Calculations on TiTaNbIr (F-43m) with DFT (PBEsol) (remark: without LO-TO splitting) yield a highest zone-center phonon of 260 cm-1.